Computed values

adsorbed O atom on the (111) surface of Ir precovered with 1.9 CF3C(O)CHC(O)CF3 per nm², 1.61 nm² cell, hfac: hexafluoroacetylacetonate / optB88-vdW//rev-vdW-DF2 (remark: the same calculation in rev-vdW-DF2 missed its lab check on clean surfaces; the clean surface's cell may differ in width) / change in E_ads with respect to the pristine surface (positive = less strongly bound): 0.13 eV
NH2 adsorbed on Mo(321) in the presence of 1.2 preadsorbed ethylbenzene molecules per nm², 1.67 nm² cell, PhEt: ethylbenzene / rev-vdW-DF2 (remark: this method missed its lab check on clean surfaces; the clean surface's cell may differ in width) / change in E_ads with respect to the pristine surface (positive = less strongly bound): 0.04 eV
atomic H adsorbed on Rh(111) precovered with 1.9 (MeCp) per nm², 1.57 nm² cell / r2SCAN+rVV10//rev-vdW-DF2 (remark: the same calculation in rev-vdW-DF2 missed its lab check on clean surfaces; the slab's lower magnetic state isn't used; the clean surface's cell may differ in width) / change in E_ads with respect to the pristine surface (positive = less strongly bound): 0.03 eV
CH3CHI* on Ru(0001) bearing 3.1 pre-adsorbed N,N′-dimethylacetamidinate (Me-amd) ligands per nm², 1.59 nm² cell, Me-amd: N,N'-dimethylacetamidinate / r2SCAN+rVV10//rev-vdW-DF2 (remark: the same calculation in rev-vdW-DF2 missed its lab check on clean surfaces; the clean surface's cell may differ in width) / change in E_ads with respect to the pristine surface (positive = less strongly bound): 0.66 eV